Computed values

[PW6B95-D3(BJ)//ωB97X-D3(BJ)] homogeneous gas-phase protolytic reaction between ZnCl2 and CH3OH producing Zn(CH3O)Cl and HCl: ΔrH(298 K) = 95.6 kJ mol⁻¹
[r²SCAN-D4//PBE0-D3(BJ)] gas-phase reaction Ir(allyl)(chd) + H2 → IrH(chd) + propene, chd: 1,3-cyclohexadiene (remark: not checked against measurements): ΔH_rxn at 298 K = 103.8 kJ mol⁻¹
[ωB97M-V//ωB97X-D3(BJ)] silyl-transfer reaction Ti(CH3)Cl3 + Si2H6 → Ti(SiH3)Cl3 + SiH3CH3 in the gas phase (remark: not checked against measurements): ΔrH(298 K) = -2.9 kJ mol⁻¹, reaction Gibbs free energy (T = 100 °C, p = 1 bar) = -2.6 kJ mol⁻¹, reaction Gibbs free energy (T = 200 °C, p = 1 bar) = -1.7 kJ mol⁻¹, reaction Gibbs free energy (T = 300 °C, p = 1 bar) = -0.6 kJ mol⁻¹, reaction Gibbs free energy (T = 400 °C, p = 1 bar) = 0.7 kJ mol⁻¹
[CCSD(T)//PBE0-D3(BJ)] gas-phase reaction BiH2Ph → BiH + C6H6 (remark: not checked against measurements; spin-orbit coupling is treated only roughly): ΔH_rxn at 298 K = -22.4 kJ mol⁻¹
[ωB97M-V//PBE0-D3(BJ)] gas-phase reaction AsH2Et → AsH + C2H6 (remark: not checked against measurements): ΔH_rxn at 298 K = 119.8 kJ mol⁻¹, reaction Gibbs energy, ΔrG, at T = 298 K and p = 1 bar = 80 kJ mol⁻¹, reaction Gibbs energy, ΔrG, at T = 500 K and p = 1 bar = 53 kJ mol⁻¹, reaction Gibbs energy, ΔrG, at T = 700 K and p = 1 bar = 27 kJ mol⁻¹
[ωB97M-V//ωB97X-D3(BJ)] vapor-phase ligand metathesis of CuCl with Zn(C2H5)2 giving Cu(C2H5) and Zn(C2H5)Cl (remark: not checked against measurements): ΔrH(298 K) = -15.1 kJ mol⁻¹, reaction Gibbs free energy (T = 100 °C, p = 1 bar) = -18.0 kJ mol⁻¹, reaction Gibbs free energy (T = 200 °C, p = 1 bar) = -19.2 kJ mol⁻¹, reaction Gibbs free energy (T = 300 °C, p = 1 bar) = -20.5 kJ mol⁻¹, reaction Gibbs free energy (T = 400 °C, p = 1 bar) = -21.7 kJ mol⁻¹
[CCSD(T)//ωB97X-D3(BJ)] homogeneous gas reaction MoF6 + SiCl3 → MoF5 + SiCl3F (abstraction route) (remark: the same calculation in ωB97M-V missed its lab check on transition metals' reaction enthalpies): ΔrH(298 K) = -295.1 kJ mol⁻¹
[r²SCAN-D4//ωB97X-D3(BJ)] gas-phase oxidative addition Rh(acac)(cod) + HI → RhH(acac)(cod)I, acac: acetylacetonate, cod: 1,5-cyclooctadiene (remark: the same calculation in ωB97M-V missed its lab check on transition metals' reaction enthalpies): ΔrH(298 K) = -46.8 kJ mol⁻¹
[PW6B95-D3(BJ)//ωB97X-D3(BJ)] the gas-phase protolysis Cu(acac)2 + N2H4 → Cu(NH2NH)(acac) + Hacac, Hacac: acetylacetone (enol), acac: acetylacetonate (remark: the same calculation in ωB97M-V missed its lab check on transition metals' reaction enthalpies): ΔrH(298 K) = 71.3 kJ mol⁻¹
[ωB97M-V//ωB97X-D3(BJ)] gas-phase reaction MoCl5 + HOSiH2OSiH2OH → Mo(OSiH2OSiH2OH)Cl4 + HCl, second reactant: a molecular model of a pair of neighbouring silanols; surface modeled: silica (remark: not checked against measurements; the new group bends back onto the metal, which a surface may not allow): ΔrH(298 K) = -74.0 kJ mol⁻¹, reaction Gibbs free energy (T = 100 °C, p = 1 bar) = -49.7 kJ mol⁻¹, reaction Gibbs free energy (T = 200 °C, p = 1 bar) = -43.8 kJ mol⁻¹, reaction Gibbs free energy (T = 300 °C, p = 1 bar) = -38.1 kJ mol⁻¹, reaction Gibbs free energy (T = 400 °C, p = 1 bar) = -32.6 kJ mol⁻¹
[ωB97M(2)//PBE0-D3(BJ)] gas-phase reaction MoOBr3 + H2 → Mo(O)HBr2 + HBr (remark: not checked against measurements): ΔH_rxn at 298 K = 96.2 kJ mol⁻¹
[r²SCAN-D4//PBE0-D3(BJ)] gas-phase reaction AlH3(NEtMe2) → AlH(NEtMe2) + H2 (remark: not checked against measurements): ΔH_rxn at 298 K = 194.2 kJ mol⁻¹
[ωB97M-V//PBE0-D3(BJ) in PySCF] gas-phase reaction GeCl3(NEtMe) → GeHCl3 + MeN=CHMe (remark: not checked against measurements): ΔH_rxn at 298 K = 101.8 kJ mol⁻¹
[optB88-vdW//PBE0-D3(BJ)] gas-phase reaction WH2Cp2 → WH2Cp + Cp (remark: not checked against measurements; a ground state's spin is unsure): ΔrH(298 K) = 523.6 kJ mol⁻¹
[rev-vdW-DF2//PBE0-D3(BJ)] the gas-phase reaction Ti(N(CH3)2)3Cp → Ti(CH3NCH2)(N(CH3)2)Cp + HN(CH3)2 (remark: not checked against measurements): ΔrH(298 K) = 159.6 kJ mol⁻¹
[ωB97M-V//PBE0-D3(BJ)] gas-phase reaction BH2(vinyl) → BH3 + C2H2 (remark: not checked against measurements): ΔH_rxn at 298 K = 206.9 kJ mol⁻¹, reaction Gibbs energy, ΔrG, at T = 298 K and p = 1 bar = 170 kJ mol⁻¹, reaction Gibbs energy, ΔrG, at T = 500 K and p = 1 bar = 145 kJ mol⁻¹, reaction Gibbs energy, ΔrG, at T = 700 K and p = 1 bar = 119 kJ mol⁻¹
[r²SCAN-D4//ωB97X-D3(BJ)] gas-phase reaction HfCp2Cl2 + SiH3NHSiH3 → Hf(N(SiH3)2)CpCl2 + CpH, second reactant: a molecular model of an imide bridge; surface modeled: silicon nitride (remark: not checked against measurements): ΔrH(298 K) = 45.8 kJ mol⁻¹
[ωB97M-V//PBE0-D3(BJ)] the gas-phase reaction SiMe2(NMe2)2 → SiHMe2(NMe2) + MeN=CH2 (remark: not checked against measurements): ΔH_rxn at 298 K = 163.3 kJ mol⁻¹, reaction Gibbs energy, ΔrG, at T = 298 K and p = 1 bar = 108 kJ mol⁻¹, reaction Gibbs energy, ΔrG, at T = 500 K and p = 1 bar = 70 kJ mol⁻¹, reaction Gibbs energy, ΔrG, at T = 700 K and p = 1 bar = 32 kJ mol⁻¹
[PBE0-D3(BJ)//ωB97X-D3(BJ)] the gas-phase oxidative addition Mo(CO)5 + H2O → MoH(OH)(CO)5 (remark: the same calculation in ωB97M-V missed its lab check on transition metals' reaction enthalpies): ΔrH(298 K) = 39.7 kJ mol⁻¹
[ωB97M-V//PBE0-D3(BJ)] gas-phase reaction cyclo[CH2CHCHCH2CHCHCHCH] → cyclo[CH2CHCHCHCHCHCHCH] + H: ΔrH(298 K) = 315.0 kJ mol⁻¹
[r²SCAN-D4//PBE0-D3(BJ)] gas-phase reaction Si(OEt)4 + H2O → Si(OH)(OEt)3 + EtOH (remark: not checked against measurements): ΔH_rxn at 298 K = 4.6 kJ mol⁻¹
[PW6B95-D3(BJ)//ωB97X-D3(BJ)] homogeneous gas-phase protolytic reaction between SiCl(CH3)3 and CH3OH producing Si(CH3)3(OCH3) and HCl: ΔrH(298 K) = 7.8 kJ mol⁻¹
[ωB97M-V//PBE0-D3(BJ)] gas-phase reaction Bi(NMe2)3 → BiH(NMe2)2 + MeN=CH2 (remark: not checked against measurements): ΔH_rxn at 298 K = 95.8 kJ mol⁻¹, reaction Gibbs energy, ΔrG, at T = 298 K and p = 1 bar = 43 kJ mol⁻¹, reaction Gibbs energy, ΔrG, at T = 500 K and p = 1 bar = 6 kJ mol⁻¹, reaction Gibbs energy, ΔrG, at T = 700 K and p = 1 bar = -31 kJ mol⁻¹
[ωB97M-V//PBE0-D3(BJ)] the gas-phase reaction AlMe2(vinyl) → AlHMe2 + C2H2 (remark: not checked against measurements): ΔH_rxn at 298 K = 184.5 kJ mol⁻¹, reaction Gibbs energy, ΔrG, at T = 298 K and p = 1 bar = 145 kJ mol⁻¹, reaction Gibbs energy, ΔrG, at T = 500 K and p = 1 bar = 116 kJ mol⁻¹, reaction Gibbs energy, ΔrG, at T = 700 K and p = 1 bar = 87 kJ mol⁻¹
[ωB97M-V//PBE0-D3(BJ)] the gas-phase reaction Co(Me-amd)2 → Co(CH3NC(CH3)N)(Me-amd) + CH3, Me-amd: N,N'-dimethylacetamidinate (remark: not checked against measurements; a ground state's spin is unsure): ΔrH(298 K) = 333.8 kJ mol⁻¹
[ωB97M(2)//PBE0-D3(BJ)] the gas-phase reaction CH3NCH2 → CH2NCH2 + H (remark: not checked against measurements): ΔrH(298 K) = 372.9 kJ mol⁻¹
[r²SCAN+rVV10//PBE0-D3(BJ)] the gas-phase reaction WCl6 → WCl5 + Cl (remark: spin-orbit coupling is treated only roughly): ΔrH(298 K) = 241.5 kJ mol⁻¹
[rev-vdW-DF2//PBE0-D3(BJ)] gas-phase reaction AlH2(CH3) → AlH + CH4 (remark: not checked against measurements): ΔrH(298 K) = 103.7 kJ mol⁻¹
[CCSD(T)//ωB97X-D3(BJ)] the gas-phase reaction HfCl4 + Si(NH2)3 → HfCl3 + SiCl(NH2)3, second reactant: a molecular model of a K centre, which is a threefold Si with an unpaired electron; surface modeled: silicon nitride (remark: not checked against measurements; the pair has a much lower bound form, so the molecule may stay on the site instead; strong spin-orbit coupling is left out): ΔrH(298 K) = -0.6 kJ mol⁻¹
[PBE0-D3(BJ)] gas-phase reaction Al(CH3CH(CH2)CH3)2(CH2CHCH2) → AlH(CH3CH(CH2)CH3)(CH2CHCH2) + CH3C(CH2)CH3 (remark: the same calculation in ωB97M-V missed its lab check): ΔrH(298 K) = 109.5 kJ mol⁻¹, ΔrS(298 K, 1 bar) = 180 J/(mol K)
[PBE0-D3(BJ)//ωB97X-D3(BJ)] gas-phase protolytic ligand exchange between MoF6 and (CH3)2NNH2 forming Mo(CH3N(CH3)NH)F5 and HF (remark: the same calculation in ωB97M-V missed its lab check on transition metals' reaction enthalpies): ΔrH(298 K) = -53.2 kJ mol⁻¹
[optB88-vdW//PBE0-D3(BJ)] gas-phase reaction SiF3N(CH3)2 → SiF3N(CH2)(CH3) + H (remark: not checked against measurements): ΔrH(298 K) = 382.2 kJ mol⁻¹